tetragonal Ga2CuTe4 (space group I-4) by r2SCAN => modulus of rigidity 16 GPa, elastic modulus 41 GPa